DFT results

hexagonal AlZn₇ (space group P6̄m2), Cd_Zn (site 3 of 3), 1/21 substitution; DFT (LDA); near-Fermi-level density of states (DOS, window half-width ≈ 0.4 eV): 0.224 states/eV per atom
monoclinic CsF₆HPt (space group C2), Fe_Pt, 1/4 substitution; r2SCAN+rVV10; total magnetic moment per cell: 4 μB; largest local spin magnetic moment μ_spin: 3.175 μB
rhombohedral ordered GaP₀.₇₅Sb₀.₂₅ (space group R3m), neutral V_P (site 2 of 3), 32-atom supercell, referenced to the pure elements; MS0 (remark: doubtful: it includes the strain energy of another functional's geometry); defect formation enthalpy ΔHf: 3.3 eV
Rh4Ni5 (space group I4/mmm), (100) surface, 15.5 Å film; DFT-r2SCAN; near-Fermi-level density of states (DOS, window half-width ≈ 0.2 eV): 1.041 states/eV per atom; electron spin polarization in an energy window around EF: -39.93 %; largest local spin magnetic moment μ_spin: 1.209 μB
Sr2ScSbO6 (space group P21/c), (010) surface, 5.7 Å film; r2SCAN+rVV10; γ_surf: 1.6 J m⁻²
orthorhombic AlFe₂Hf₂InIrRh (space group I2₁2₁2₁); N12; E_form: -0.6 eV atom⁻¹
GaAl2AsSb2 (space group Cm); DFT-r2SCAN; average volume per atom: 27 A^3/atom
rhombohedral AuBa₂IO₂ (space group R3̄m), (112̄0) facet, film 10.8 angstroms in thickness; DFT-r2SCAN; calculated E_gap: 2.2 eV
tetragonal La₃N₆W₂ (space group I4/mmm); DFT-PBEsol; near-Fermi-level density of states (DOS, window half-width ≈ 0.4 eV): 0.353 states/eV per atom
tetragonal MgMnP (space group P4/nmm), (100) facet, film 3.7 angstroms in thickness; HSEsol; near-Fermi-level density of states (DOS, window half-width ≈ 0.2 eV): 0.125 states/eV per atom; electron spin polarization in an energy window around EF: 82.16 %; largest local spin magnetic moment μ_spin: 4.158 μB
orthorhombic Al₃AsBP₃ (space group Pmm2), (100) facet, film 9.2 angstroms in thickness; DFT (LDA) (remark: doubtful: it includes the strain energy of another functional's geometry); γ_surf: 1.0 J m⁻²
rhombohedral Hf₂MgPt₄Zn (space group R3̄m), (101̄0) facet, film 5.2 angstroms in thickness; DFT-r2SCAN (remark: doubtful); near-Fermi-level density of states (DOS, window half-width ≈ 0.2 eV): 0.423 states/eV per atom
tetragonal Ni₂Rh₅ (space group I4/mmm), neutral V_Rh (site 3 of 3), supercell of 35 atoms; DFT-r2SCAN; near-Fermi-level density of states (DOS, window half-width ≈ 0.4 eV): 1.287 states/eV per atom; electron spin polarization in an energy window around EF: -19.17 %; largest local spin magnetic moment μ_spin: 0.930 μB
α-Li₃N, O_N, 1/8 substitution; BLYP+D3(BJ) (remark: doubtful: the moment doesn't fit the electron count, so bands are partly filled on this k-mesh); calculated largest energy gap near the Fermi level: 0.954 eV; calculated energy gap between occupied and unoccupied states: 0.000 eV; vs measured: undoped Li3N (P6/mmm): band gap = 2.2 eV (300 K)
monoclinic Nb₂PdS₂Se₄ (space group C2/m), 2D sheet, thickness 1 layer; optB88-vdW (remark: doubtful: it includes the strain energy of another functional's geometry); E_form: -0.7 eV atom⁻¹
orthorhombic As₃CdCsZn₃ (space group Pmm2); DFT-r2SCAN; lattice parameter a: 4.234 Å; b lattice parameter: 4.311 Å; c: 10.78 Å
tetragonal MoNTi (space group P4/nmm); MACE-MPA-0 (machine-learned potential); average volume per atom: 12 A^3/atom
triclinic CaO₄Sb (space group P1̄), (100) facet, film 15.4 angstroms in thickness; DFT (LDA); CBM depth below vacuum: 4.7 eV
Ru2GeSn (space group P4/mmm), (110) surface, 6.5 Å film; optB88-vdW; γ_surf: 1.2 J m⁻²
cubic HgTb (space group Pm3̄m); DFT-HSE06; magnetic moment per atom: 3.3 μ_B/atom
orthorhombic Al₃Zn₃Zr₂ (space group Pmmm), Ti_Zr, 1/8 substitution; HISS; near-Fermi-level density of states (DOS, window half-width ≈ 0.4 eV): 0.236 states/eV per atom
Ba2SrPt7B2 (space group C2/m); r2SCAN+rVV10; near-Fermi-level density of states (DOS, window half-width ≈ 0.4 eV): 0.233 states/eV per atom
Zn4HgSeTe4 (space group P1); PET-OMat-S+D3(BJ) (machine-learned potential); E_form: -0.4 eV atom⁻¹
cubic AuCu (space group Pm3̄m), Pt_Au, 1/16 substitution; optB86b-vdW; near-Fermi-level density of states (DOS, window half-width ≈ 0.4 eV): 0.294 states/eV per atom
YPdAs2 (space group C2/m); DFT (LDA); near-Fermi-level density of states (DOS, window half-width ≈ 0.4 eV): 0.638 states/eV per atom
monoclinic Ir₂K₂Se₃Te (space group Cm); MACE-MPA-0 (machine-learned potential); transverse sound velocity vt of the polycrystalline aggregate: 1.943 km/s; θD^el: 221.3 K
Mg3ZrPt2 (space group Pmc21), neutral Mg-on-Pt antisite (next to 5 Mg and 4 Zr), 24-atom cell, from the pure elements; DFT-HSE06 (remark: doubtful: it includes the strain energy of another functional's geometry); defect formation enthalpy ΔHf: 3.3 eV
orthorhombic MgO₂Sn (space group Ama2), (010) facet, film 9.3 angstroms in thickness; r2SCAN+rVV10; γ_surf: 1.0 J m⁻²
L12 AlPt₃, Ga_Pt, 1/24 substitution; DFT-r2SCAN; lattice parameter a: 3.888 Å; mean dopant–neighbour distance over the 12 closest atoms: 2.738 Å; volumetric strain based on volume per atom: -0.117 %
monoclinic Cl₂H₄O₂V (space group C2/m); DFT-HSE06 (remark: not the ground state); magnetic moment per atom: 0.3 μ_B/atom
Sc2ZrN2 (space group R-3m), (11-20) surface, 11.2 Å film; DFT-PBEsol; E_vac − EF: 3.1 eV
Mn2Ni5Si (space group Pbam), Fe substituting for Mn, 1 in 8; DFT-r2SCAN; substitution energy: 0.6 eV